Simulation summary

- BaCo4N2 (P-1): DFT-r2SCAN volumetric mass density 6.54 g/cm^3, energy above the lowest-energy combination of other phases 224 meV/atom, crystal binding energy relative to isolated atoms 4.43 eV per atom, N(E_F) 0.62 per eV per atom
- ZnRh2O5 (Cc): DFT-r2SCAN formation energy -1.03 eV per atom
- BaSc2Sn3 (C2/m): DFT-r2SCAN atomic volume 30.2 Å3/atom
- HfV2O5 (P21/c): r2SCAN+U maximum local magnetic moment 1.44 Bohr magnetons, μ_0M 0.00 T, energy gain of the FM state over the most stable alternative spin configuration -6 meV per magnetic atom
- GaSnTaS5 (P-1): r2SCAN+rVV10 formation energy -0.82 eV per atom
- ZrV2S5 (C2/m): r2SCAN+rVV10 (remark: the magnetic order is undecided) maximum local magnetic moment 1.90 Bohr magnetons, μ_0M 0.29 T, spin polarization ratio at the Fermi energy (absolute value) 58 %, energy gain of the FM state over the most stable alternative spin configuration 0.0 meV per magnetic atom
- Al5B3C6 (Cm): DFT-r2SCAN formation energy -0.05 eV per atom
- bridgmanite (MgSiO3): DFT-HSE06 computed bandgap energy 7.95 eV [measured: MgSiO3 (enstatite, Pbca): band gap = 8.8 eV (300 K, normal-incidence specular reflectance)]
- Ca2MnAl3(100) (P4_332): DFT-r2SCAN surface energy σ 1.07 J m⁻²
- Na2RaSiO4 (I-42m): DFT-r2SCAN volumetric mass density 5.16 g/cm^3, energy above the lowest-energy combination of other phases 31 meV/atom, crystal binding energy relative to isolated atoms 5.09 eV per atom
- perovskite DyCrO3: r2SCAN+U (remark: 4f moments left out) maximum local magnetic moment 2.37 Bohr magnetons, μ_0M 0.00 T, energy gain of the FM state over the most stable alternative spin configuration -25 meV per magnetic atom [measured: ordered moment = 9.6 μB (for Dy, 1.5 K)]
- U3N5 (P63/mmc): DFT-r2SCAN magnetic moment per atom 0.38 μB/atom
- Rb3Fe2GaO6 (P2_1): DFT-r2SCAN atomic volume 16.6 Å3/atom
- Mn2GaSi (C2/m): DFT-r2SCAN (remark: the magnetic order is undecided) maximum local magnetic moment 3.42 Bohr magnetons, μ_0M 0.00 T, spin polarization ratio at the Fermi energy (absolute value) 0.00 %, energy gain of the FM state over the most stable alternative spin configuration -35 meV per magnetic atom
- Li2Hg2O2(O2) (P-1): DFT-r2SCAN formation energy -0.90 eV per atom
- Cu3O4 (I4_1/amd): r2SCAN+U maximum local magnetic moment 0.97 Bohr magnetons, μ_0M 0.51 T, energy gain of the FM state over the most stable alternative spin configuration -26.9 meV per magnetic atom